Simulation summary

Compound; Space group; Functional; Result
tetragonal SrYAu2; #123; r2SCAN; "interband ε_2 at 0.5 eV 46; interband ε_2 at 0.75 eV 42; interband ε_2 at 1 eV 15; interband ε_2 at 1.25 eV 9.4; interband ε_2 at 1.5 eV 8.6; interband ε_2 at 2 eV 5.4"
orthorhombic Y3Ir4P4; #71; r2SCAN; "interband ε_2 at 0.5 eV 37; interband ε_2 at 0.75 eV 22; interband ε_2 at 1 eV 20; interband ε_2 at 1.25 eV 16; interband ε_2 at 1.5 eV 17; interband ε_2 at 2 eV 14"
tetragonal Ca5In2Sn; #140; r2SCAN; "interband ε_2 at 3 eV 4.7; interband ε_2 at 5 eV 5.0"
tetragonal Ti3ReRh2; #123; r2SCAN; "interband ε_2 at 0.5 eV 42; interband ε_2 at 0.75 eV 32; interband ε_2 at 1 eV 28; interband ε_2 at 1.25 eV 27; interband ε_2 at 1.5 eV 31; interband ε_2 at 2 eV 29"
hexagonal PdAuO2; #194; r2SCAN; "interband ε_2 at 3 eV 11; interband ε_2 at 5 eV 6.2"
Cu3Ga2; C2/m; r2SCAN; "interband ε_2 at 3 eV 9.2; interband ε_2 at 5 eV 8.9"
orthorhombic Y3Zn3Si2; #63; r2SCAN; "interband ε_2 at 3 eV 9.1; interband ε_2 at 5 eV 9.4"
NaCl-type AmS; -; r2SCAN; "interband ε_2 at 3 eV 3.6; interband ε_2 at 5 eV 4.2"
Mg5WRh6; Immm; r2SCAN; "interband ε_2 at 3 eV 17; interband ε_2 at 5 eV 7.3"
monoclinic La4GeAs2Se; #10; r²SCAN+rVV10; "interband ε_2 at 3 eV 7.4; interband ε_2 at 5 eV 7.5"
CoSnAs; P21/c; r2SCAN; "interband ε_2 at 0.5 eV 63; interband ε_2 at 0.75 eV 44; interband ε_2 at 1 eV 27; interband ε_2 at 1.25 eV 22; interband ε_2 at 1.5 eV 21; interband ε_2 at 2 eV 27"
tetragonal LaPd2SnBi; #129; r2SCAN; "interband ε_2 at 3 eV 11; interband ε_2 at 5 eV 7.8"
orthorhombic Ca2Pd4Ge3; #64; r2SCAN; "interband ε_2 at 0.5 eV 73; interband ε_2 at 0.75 eV 52; interband ε_2 at 1 eV 39; interband ε_2 at 1.25 eV 29; interband ε_2 at 1.5 eV 19; interband ε_2 at 2 eV 13"
orthorhombic Y2HfIr2In3; #38; r2SCAN; "interband ε_2 at 3 eV 14; interband ε_2 at 5 eV 8.2"
monoclinic La2PtSi; #11; r2SCAN; "interband ε_2 at 3 eV 9.7; interband ε_2 at 5 eV 9.6"
hexagonal Pd3AgAu3; #176; r2SCAN; "interband ε_2 at 3 eV 11; interband ε_2 at 5 eV 5.1"
Sr2MgPt2In3; Cm; r2SCAN; "interband ε_2 at 3 eV 13; interband ε_2 at 5 eV 3.7"
cubic CrFeSb; #216; r2SCAN; "interband ε_2 at 3 eV 12; interband ε_2 at 5 eV 10"
orthorhombic SrAu4Al; #63; r2SCAN; "interband ε_2 at 3 eV 4.6; interband ε_2 at 5 eV 4.2"
monoclinic La2MgNi2Al3; #8; r2SCAN; "interband ε_2 at 3 eV 12; interband ε_2 at 5 eV 6.3"
orthorhombic LaPtZn2Ge; #44; r2SCAN; "interband ε_2 at 0.5 eV 31; interband ε_2 at 0.75 eV 32; interband ε_2 at 1 eV 29; interband ε_2 at 1.25 eV 26; interband ε_2 at 1.5 eV 20; interband ε_2 at 2 eV 14"
monoclinic Sc4Ni3C5; #12; r2SCAN; "interband ε_2 at 3 eV 10; interband ε_2 at 5 eV 7.0"
B2 HoZn; -; r2SCAN; "interband ε_2 at 0.5 eV 13; interband ε_2 at 0.75 eV 13; interband ε_2 at 1 eV 13; interband ε_2 at 1.25 eV 18; interband ε_2 at 1.5 eV 19; interband ε_2 at 2 eV 19"
tetragonal Zr6PdPt; #139; r2SCAN; "interband ε_2 at 0.5 eV 91; interband ε_2 at 0.75 eV 70; interband ε_2 at 1 eV 46; interband ε_2 at 1.25 eV 38; interband ε_2 at 1.5 eV 39; interband ε_2 at 2 eV 23"
cubic NiRh5Se8; #216; r2SCAN; "interband ε_2 at 0.5 eV 59; interband ε_2 at 0.75 eV 21; interband ε_2 at 1 eV 11; interband ε_2 at 1.25 eV 13; interband ε_2 at 1.5 eV 19; interband ε_2 at 2 eV 18"
tetragonal EuAg2Si2; #139; r2SCAN; "interband ε_2 at 3 eV 9.8; interband ε_2 at 5 eV 8.6"
orthorhombic HfTi2Mo; #71; r2SCAN; "interband ε_2 at 3 eV 18; interband ε_2 at 5 eV 9.7"
orthorhombic CaCu6Ga6; #71; r2SCAN; "interband ε_2 at 0.5 eV 71; interband ε_2 at 0.75 eV 59; interband ε_2 at 1 eV 53; interband ε_2 at 1.25 eV 43; interband ε_2 at 1.5 eV 32; interband ε_2 at 2 eV 27"
orthorhombic Pd2PtGe; #69; r2SCAN; "interband ε_2 at 0.5 eV 60; interband ε_2 at 0.75 eV 50; interband ε_2 at 1 eV 44; interband ε_2 at 1.25 eV 38; interband ε_2 at 1.5 eV 38; interband ε_2 at 2 eV 31"
hexagonal YbIn2; #194; r2SCAN; "interband ε_2 at 0.5 eV 34; interband ε_2 at 0.75 eV 25; interband ε_2 at 1 eV 21; interband ε_2 at 1.25 eV 27; interband ε_2 at 1.5 eV 18; interband ε_2 at 2 eV 50"
Y6Ge2SbTe3; C2/m; r²SCAN+rVV10; "interband ε_2 at 3 eV 8.7; interband ε_2 at 5 eV 10"
CaMg2Ag; P4/nmm; r2SCAN; "interband ε_2 at 0.5 eV 92; interband ε_2 at 0.75 eV 44; interband ε_2 at 1 eV 26; interband ε_2 at 1.25 eV 23; interband ε_2 at 1.5 eV 14; interband ε_2 at 2 eV 8.6"